At the r2SCAN level, orthorhombic V2Cr2C3 (Cmcm) shows an energy above competing phases of 81 meV/atom, a cohesive energy of 5.86 eV/atom and a states at Fermi level of 0.53 per eV per atom.